| Compound | Space group | Theory | Electron band mass [m_e] |
|---|---|---|---|
| Al3CsP6O20 | No. 41 | DFT (r2SCAN) | 0.53 |
| TiNa2S3 | No. 12 | DFT (r2SCAN) | 2.70 |
| C8H12N6O3 | P-1 | r2SCAN+rVV10 | 3.90 |
| UMn2CeO8 | No. 82 | r2SCAN+U | 4.60 |